| crystal | symmetry | system | functional | surface energy σ [J m⁻²] |
|---|---|---|---|---|
| CsGeSbBr₆(112̄0) slab | No. 149 | 7.2 Å film | DFT-PBEsol | 0.1 |